r2SCAN run on C₈Ta₅Zr₃ (No. 8), neutral V(Ta) (site 4 of 5), cell size N_atoms = 48 finished: average nearest-neighbor outward relaxation at the defect site = 0.091 angstrom, maximum host-atom displacement = 0.116 angstrom
HISS run on (010) As₃SnZn₂ surface (No. 9), 12.2 Å thick layer (remark: doubtful: it includes the strain energy of another functional's geometry) finished: E_surf = 0.72 J/m2
r2SCAN run on Hf3Te2 (I4/mmm), K substituting for Hf (13-fold site), 1 in 15 finished: DOS near E_F (about ±0.4 eV) = 0.470 states/eV per atom
r2SCAN run on Ge₂Rh₃Zr (No. 194), neutral Ge(Rh) (11-fold site), cell size N_atoms = 36 finished: DOS near E_F (about ±0.4 eV) = 0.407 states/eV per atom